We ran PBEsol on Ir substituting for Sn in Ca2SnO4 (space group Pbam) (1 in 4) and found that its substitution energy is 3.47 eV.